DFT results

gallium nitride, interstitial Mo (Mo_i), charge +2, spin 1, about Cs symmetry, nucleus: Ga with 4 N at 1.93 to 1.96 Å, 3.88 Å from the atom with the most spin by HSE06 (remark: the isotropic part lacks core polarization) -> ⁶⁹Ga A-tensor eigenvalue of least magnitude 27.0 MHz, intermediate-magnitude principal value of the ⁶⁹Ga hyperfine tensor 28.4 MHz, principal value of A(⁶⁹Ga) with the greatest magnitude 34.3 MHz